First-principles data

According to DFT (PBEsol), zirconium at the coincidence-lattice interface of copper (111) with the aluminum-terminated (0001) face of α-phase Al2O3 (one solute atom per 0.72 nm², with Al2O3 strained -4.2% and -4.2% to fit a 13:4 surface-cell match at 13.9° rotation) (remark: not checked against measurements; an idealized interface, with no sites tried inside the Al2O3; the cell's two interfaces act on each other across the thin layer) has a segregation energy at the preferred site with respect to the substitutional position in bulk Cu (negative = exothermic) of -2.48 eV.

According to harmonic transition-state theory on optB88-vdW//rev-vdW-DF2, the reaction H2* + Cl* → HCl* + H* on Si-terminated CoSi2(111) precovered with 9.9 Cl per nm² (slab area 1.12 × 10⁻¹⁴ cm² per cell) (remark: the same calculation in rev-vdW-DF2 missed its lab check on clean surfaces' barriers; the surface itself rearranges; the layer rearranges into a lower form than its reference; the layer has a lower arrangement that the search missed; the barrier may be too high, as the path starts above the reactants' lowest state; may include a further rebuilding of the surface) has a log10(k_f/s⁻¹) at 200 °C, per site at unit coverages of -16.8, a log10(k_f/s⁻¹) at 300 °C, per site at unit coverages of -12.1, a log10(k_f/s⁻¹) at 400 °C, per site at unit coverages of -8.8 and a base-10 logarithm of the per-site reverse rate constant in s⁻¹ at 300 °C and unit coverages of -11.4.

At the rev-vdW-DF2 level, an adatom of H on free-standing monolayer ZrNCl (β) (remark: depends on the cell's size; a carrier spreads over the cell; the same atoms are lower as another defect; such values missed their lab check) shows a (0/+1) charge transition level above the VBM of 1.57 eV, a donor ionization energy (0/+1) of 0.34 eV, a Fermi-level position of the +1/0 charge-state transition, with the vacuum level as zero of -5.30 eV, an acceptor ionization energy (−1/0) of 2.48 eV, a (−1/0) charge transition level below the CBM of -0.57 eV and a Fermi-level position of the 0/-1 charge-state transition, with the vacuum level as zero of -4.40 eV.

At the rev-vdW-DF2//r2SCAN+rVV10 level, the etch step (*Si)2SiCl2 + Cl(g) → (*Si)SiCl3 + *Si• (Cl• breaking the Si-Si back bond; once the site has reacted with 1 Cl2) on Si(111) with every top Si atom bearing a single Cl (periodic surface cell, 1.15 nm² in area) (remark: r2SCAN+rVV10 missed its lab check on barriers; an adsorbed atom starts beneath the surface; includes the strain of a crowded layer; its electronic state is in doubt; other bonds change too; semilocal DFT tends to lower or remove radicals' barriers) shows an E_b,rev of 2.22 eV.

According to ωB97X-D3(BJ), gaseous LaCl3(py)⁺ (doublet, cation of: trichloro(pyridine)lanthanum) has a shortest center-to-ligand La-Cl distance of 2.549 Å, a maximum La–Cl distance (central atom to ligand) of 2.713 Å, a La–N interatomic distance of 2.533 Å, a narrowest Cl–La–Cl angle of 58 deg, a max. bond angle Cl-La-Cl of 127 deg and a smallest chlorine–lanthanum–nitrogen angle of 107 deg.

According to r2SCAN meta-GGA, the V_O+H complex in a-InNbO with In:Nb = 5:1 (charge: +1, H–In bonds: 1.73 Å and 2.36 Å, nearest O to H: 2.60 Å) (remark: a learned potential made the glass; this method's wavenumbers just missed their lab check) has a highest-frequency H vibrational mode (harmonic) of 1708 cm^-1 and a Bader net charge on hydrogen of -0.36 e.

At the ωB97M-V//ωB97X-D3(BJ) level, the reactant complex of the gas-phase ligand exchange Ru(MeCp)2 + AlCl3 → Ru(MeCp)Cl + Al(MeCp)Cl2 (singlet spin state) (remark: not checked against measurements) shows an enthalpy at 298 K with respect to the infinitely separated reactants of -69.8 kJ mol⁻¹.

At the HSE06 ΔSCF on r2SCAN+rVV10 geometries level, an O atom (in a molecule with no bond to the surface; bonded to H and O; donating an H bond to O; one of 2 alike) of intact adsorbed H2O2 on α-cristobalite SiO2(101) with 2.4 OSiMe3 and 2.4 OH per nm² (coverage 0.61 per nm²) (remark: not checked against measurements; one of several forms of this termination; at best metastable, as a reacted form is lower; less sure, as electrons probably drifted into a level that the hole pulls down) shows an O 1s core-level shift (CLS) referenced to the O with H and O as bonded neighbors in isolated gas-phase H2O2 of -2.35 eV.

According to r2SCAN+rVV10, the reaction In-O + H2 → In-H + H-O of one molecule with one In-O bond in InGaZnO4 (amorphous) (one representative site: d(In–O) = 2.26 Å, attacked In neighbors 6 O, leaving O neighbors 2 Zn + 2 In, ∠In–O–X = 90°, 99°, 132° from this bond) (remark: barely checked against measurements; a learned potential made the glass; probably about 0.2 eV too low, to judge by coupled cluster on molecules; the search is unsure in glasses with a metal; reducing the cations instead may be far more favourable) has a reaction barrier measured from the free molecule and the empty glass of 1.60 eV and an activation energy E_a from the lowest-energy pre-reaction state at the bond of 0.74 eV.

According to r2SCAN meta-GGA, a Zn_N center in Ta4N3 [I4/mmm, no. 139] (defect rock-salt structure with ordered vacancies, lowest of the crystallographically distinct sites) has a partial charge on zinc from Bader analysis of -1.19 e, a μ(Zn) of 0 μ_B, a relaxation volume ΔV_rel of 12.1 Å3 and a d_min(Zn-Ta) of 2.39 Å.

According to PBEsol ΔSCF on HSE06 geometries, a Si atom (bonded to 1 F at 1.67 Å and 2 O at 1.70 to 1.86 Å; bonded to the added F; 1.8 Å into the amorphous SiO2 from the interface) at an O vacancy with added 2 F (charge -2; 0.2 Å into the amorphous SiO2 from the interface) in a stack of HfO2 (monoclinic, (001) orientation) on SiO2 (amorphous) (remark: atoms' shifts narrowly missed their lab check; one small model of the interface; atoms move off their sites; the frozen core made Si's shifts 12% too large in test molecules) has an E_B − ⟨E_B⟩ for Si 2p (average taken inside the amorphous SiO2 without the defect) of -3.30 eV, a Si 2p initial-state shift with respect to the average binding energy in the interior of the amorphous SiO2 without the defect of -2.61 eV and a Si 2p final-state shift, referenced to the mean peak position in the interior of the pristine amorphous SiO2 of -0.69 eV.

According to r2SCAN+rVV10, the band of the wag of CH2 bonded to two C (one mode per cell) at the reacting site after the step O-H* + Si(nPr)Cl3 → O-Si(nPr)Cl2* + HCl on hydroxyl-terminated α-Al2O3(0001) (15.3 μ-OH/nm²) (computational cell 1.4 nm² in area) (remark: the product may have lower forms) has an assigned motion's contribution to the vibrational band of 62 %.

At the level of a collision-limit estimate on ωB97M(2)//PBE0-D3(BJ), the gas-phase reaction Fe(CO)4(CNMe) → Fe(CO)4 + CNMe (CNMe: methyl isocyanide) (remark: not checked against measurements; far from the other functionals; a ground state's spin is unsure) shows a log₁₀ of the upper-bound high-pressure-limit rate coefficient in s⁻¹ at 400 °C of -2.5.

According to HSE06 on r2SCAN geometries, an O atom (bonded to 1 In, 1 Ga and 2 Zn at 1.86 to 2.15 Å) in amorphous multicomponent oxide with In, Ga and Zn cations in a mole ratio of 1:2:1 (quenched structure 5, no defects) (remark: such values missed their lab check; a learned potential made the glass) has a ¹⁷O NMR quadrupolar coupling parameter C_Q of -2.93 MHz.

According to binary-encounter-Bethe (BEB) theory on G0W0 levels//ωB97X-D3(BJ), gaseous BH3(NHMe2) (name: (dimethylamine)trihydridoboron) (remark: not checked against measurements) has a total cross section for ionization by electron impact at 12 eV of 0.405 Å², a total cross section for ionization by electron impact at 15 eV of 1.56 Å², a total cross section for ionization by electron impact at 20 eV of 4.23 Å², a total cross section for ionization by electron impact at 30 eV of 8.19 Å², a total cross section for ionization by electron impact at 50 eV of 11.3 Å² and a total cross section for ionization by electron impact at 70 eV of 11.9 Å².

According to HSE06 hybrid DFT, a Si atom (bonded to 3 O at 1.61 to 1.65 Å and 1 Si at 2.38 Å; 1.3 Å from the defect's centre; 1.7 Å into the amorphous SiO2 from the SiO2/HfO2 interface nearest the channel's upper face) at an O vacancy (charge 0; 1.6 Å into the amorphous SiO2 from the SiO2/HfO2 interface nearest the channel's upper face) in a stack of HfO2/SiO2 on Si(001) (remark: one small model of the interface) has a ground-state IAO charge of Si of 1.42 e.